First-principles data

* gas-phase silylation Sc(Me-amd)Cp2 + Si2H6 → Sc(SiH3)Cp2 + SiH3N(C(CH3)(NCH3))(CH3), Me-amd: N,N'-dimethylacetamidinate: ωB97X-D3(BJ) Sc–N bond distance (reacting bond, first reactant) 2.18 Å, Mayer bond order (MBO) of the reactive Sc–N bond in the first reactant 1.16, Hirshfeld partial charge on the Sc atom of the first reactant 0.42 e, interatomic distance of the second reactant's Si–Si bond involved in the reaction 2.33 Å, Si–Si Mayer BO (reacting bond of reactant 2) 0.95, Si Hirshfeld charge (reaction site, second reactant) 0.2 e
* intermediate of the gas-phase ligand exchange Sc(Me-amd)Cp2 + AlH3 → ScHCp2 + AlH2(Me-amd), singlet, with both the old and the new bonds; Me-amd: N,N'-dimethylacetamidinate: ωB97X-D3(BJ) Sc–N distance (bond broken in the reaction) 2.22 Å, Mayer bond index of the Sc-N bond that the reaction cleaves 0.53, Al–H distance (bond broken in the reaction) 1.65 Å, Mayer bond index of the Al-H bond that the reaction cleaves 0.53, Sc-H bond distance (bond that forms during the reaction) 1.92 Å, MBO(Sc–H) for the bond formed during the reaction 0.43